Calculated properties

We ran DFT (r2SCAN) on K4 Li1 N3 Sn2 (space group P212121, #19) and found that its average volume per atom is 29 A^3/atom. When Fe3 La3 V4 (space group P4/nmm, #129) is calculated with DFT (r2SCAN), the average volume per atom is 21 A^3/atom. When In1 O3 V1 (space group P2/c, #13) is calculated with r2SCAN+U, the average volume per atom is 11 A^3/atom. When C2 Ga2 Ge2 O12 (space group C2/c, #15) is calculated with r2SCAN+rVV10, the average volume per atom is 10 A^3/atom.